First-principles data

monoclinic Ga3Ta4Ti2C3 in C2/c | DFT (r2SCAN) | average volume per atom: 13.9 Å³ per atom